With MS1, we obtain for a neutral Tl-on-Zr antisite defect in ZrPbTl2S4 (C2/c, #15) (calculated in a cell of 32 atoms) a theoretical maximum gap around the Fermi energy of 0.662 eV and a theoretical energy gap between occupied and unoccupied states of 0.000 eV.

With r²SCAN+D3(BJ)-ATM+SOC, we obtain for a free-standing 2D crystal of SiSbSe3 (R-3, #148) (2 ML) an effective mass of electrons of 0.17 m₀.

With HSE06, we obtain for As substituting for P in Pd2SrBaP2 (P-3m1, #164) (substituted fraction x = 1/8) a substitutional energy of 0.00 eV.

Calculations on a neutral Mo-on-Ti antisite in TiMoSn (I4/mmm) (30-atom cell, from the pure elements) with mBEEF (remark: doubtful: it includes the strain energy of another functional's geometry) yield a formation enthalpy of 0.85 eV.

Calculations on Sn substituting for Sb (5-fold site) in Ni4PtLa2Sb3 (C222, #21) (substituted fraction x = 1/9) with PBEsol yield a substitutional energy of 0.47 eV.

With PBEsol, we obtain for a neutral Sb vacancy defect (site 2 of 3) in AgNi3Ca2Sb4 (P-4m2, #115) (pure-element reservoirs, 30-atom supercell) a formation enthalpy of 1.51 eV.

Calculations on BiBaSb (C2/c, #15) with SOGGA yield a mean atomic volume of 32.8 A^3/atom.

Calculations on the (100) face of In2CuAsTe2 (I-4m2, #119) (t_film = 4.4 Å) with PBEsol yield a surface energy of 0.38 J m-2.

With PET-MAD-S 1.6 (machine-learned potential), we obtain for YRhAu2 (I-4m2) a ΔH_f of -0.65 eV per atom.

Calculations on the (001) face of Sn4Ni2Co (C2/m, #12) (t_film = 15.0 Å) with HSE06 yield a work function of 4.14 eV.

Calculations on the (010) face of ordered GaP0.5Sb0.5 (C2/m, #12) (t_film = 7.3 Å) with LDA (remark: doubtful) yield a density of states N(E) averaged over approximately E_F ± 0.2 eV of 0.381 states/eV per atom.

With r2SCAN, we obtain for a (100) film of TiIrAl2 (about 8 Å thick, with Ge for the outermost Al) a work function of 4.35 eV.

With r2SCAN, we obtain for the (101) face of AlHf4P (P4/mcc, #124) (t_film = 4.1 Å) a density of states N(E) averaged over approximately E_F ± 0.2 eV of 0.870 states/eV per atom.

With SevenNet-0 (machine-learned potential), we obtain for Ca5ZnO6 (C2/m) (remark: without LO-TO splitting) a highest optical phonon frequency at Γ of 470 1/cm.

Calculations on Sn substituting for In (site 7 of 7) in In7AsSb6 (Cm) (1 in 21) with LDA yield a density of states N(E) averaged over approximately E_F ± 0.4 eV of 0.111 states/eV per atom.

Calculations on RuTaSr2O6 (Fm-3m, #225) with r2SCAN yield a lattice constant a of 7.978 Å.

Calculations on ordered Cd0.8Zn0.2O (R3m, #160) with MACE-MPA-0 (machine-learned potential) yield a lowest ω_opt(Γ) (< 0 if imaginary) of 29.42 1/cm.

Calculations on GaAuBa (P2_13, #198) with HSE06 yield a theoretical band gap of 0.00 eV.

With PBEsol, we obtain for Au6Sn2Bi (C2/c) a theoretical band gap of 0.00 eV.

Calculations on Mg2Zn3S3O2 (P1) with AM05 yield a theoretical band gap of 1.88 eV.

Calculations on a neutral Mo vacancy defect in Mo2W4Ta3 (P-3m1, #164) (pure-element reservoirs, 36-atom supercell) with r²SCAN+rVV10+SOC (remark: doubtful: it includes the strain energy of another functional's geometry) yield a formation enthalpy of 5.49 eV.

With LDA, we obtain for the (010) face of black orthorhombic PbCsI3 (t_film = 9.5 Å) (remark: doubtful: it includes the strain energy of another functional's geometry) a surface energy of 0.21 J m-2.

With TASK, we obtain for the (111) surface of Rb2TaCl6 (Fm-3m) (23.0 Å film) a density of states N(E) averaged over approximately E_F ± 0.2 eV of 1.147 states/eV per atom.

With evGW0@r²SCAN, we obtain for Al2MgO4 (R3m, #160) a theoretical band gap of 7.83 eV.